At the ωB97M-V//ωB97X-D3(BJ) level, the gas-phase dissociation Mg(thd)⁺ → Mg + thd⁺ (rearranged) (thd: 2,2,6,6-tetramethyl-3,5-heptanedionato) (remark: not checked against measurements) shows a dissociation energy D_0 of 3.47 eV.
At the ωB97M-V//ωB97X-D3(BJ) level, the gas-phase dissociation Ni(OH)(acac)⁻ → Ni(OH) + acac⁻ (acac: acetylacetonato) (remark: not checked against measurements) shows a dissociation energy D_0 of 2.56 eV.
According to ωB97M-V//ωB97X-D3(BJ), the gas-phase dissociation PH2(OSiMe3)⁺ → PH2⁺ + OSiMe3 (remark: not checked against measurements) has a dissociation energy D_0 of 5.32 eV.
According to ωB97M-V//ωB97X-D3(BJ), the gas-phase dissociation OsMe⁻ → Os⁻ + CH3 (remark: not checked against measurements; a ground state's spin is unsure) has a dissociation energy D_0 of 2.62 eV.
At the ωB97M-V//ωB97X-D3(BJ) level, the breakup of free SiF2(NH3)⁺ into the NH3⁺ fragment ion and its neutral partner SiF2 (remark: not checked against measurements) shows a dissociation energy D_0 of 2.61 eV.
According to ωB97M-V//ωB97X-D3(BJ), the gas-phase dissociation GaMe2(AsH3)⁺ → GaMe2⁺ + AsH3 (remark: not checked against measurements) has a dissociation energy D_0 of 0.81 eV.
According to ωB97M-V//ωB97X-D3(BJ), the gas-phase dissociation Pt(cod)⁺ → Pt + cod⁺ (cod: 1,5-cyclooctadiene) (remark: not checked against measurements; a ground state's spin is unsure) has a dissociation energy D_0 of 4.92 eV.
At the ωB97M-V//ωB97X-D3(BJ) level, the gas-phase reaction ZnBrI⁻ → ZnI⁻ + Br (remark: not checked against measurements) shows a dissociation energy D_0 of 2.68 eV.
According to ωB97M-V//ωB97X-D3(BJ), the gas-phase dissociation GaCl(OMe)⁺ → GaCl + OCH3⁺ (rearranged) (remark: not checked against measurements) has a dissociation energy D_0 of 0.74 eV.
At the ωB97M-V//ωB97X-D3(BJ) level, the gas-phase reaction MnOCl⁻ → MnO⁻ + Cl (remark: not checked against measurements) shows a dissociation energy D_0 of 4.99 eV.
According to ωB97M-V//ωB97X-D3(BJ), the gas-phase dissociation NbCl5(PH3)⁺ (in loosely held pieces) → NbCl5 + PH3⁺ (remark: not checked against measurements; DFT may falsely share the charge between the ion's pieces) has a dissociation energy D_0 of 1.09 eV.
According to ωB97M-V//ωB97X-D3(BJ), the gas-phase dissociation MoO2Cl(OiPr)⁺ → MoOCl(OiPr) + O⁺ (remark: not checked against measurements; the ion is at best metastable) has a dissociation energy D_0 of 9.61 eV.